First-principles data

Ru2AgBaO8 [C2/m] by r2SCAN -> mean atoms-in-molecules (AIM) charge on Ag 0.95 e, mean atoms-in-molecules (AIM) charge on Ba 1.71 e, mean atoms-in-molecules (AIM) charge on Ru 2.15 e, mean atoms-in-molecules (AIM) charge on O -0.87 e
GaS [P-6m2] by r2SCAN+rVV10 -> mean atoms-in-molecules (AIM) charge on Ga 0.88 e, mean atoms-in-molecules (AIM) charge on S -0.88 e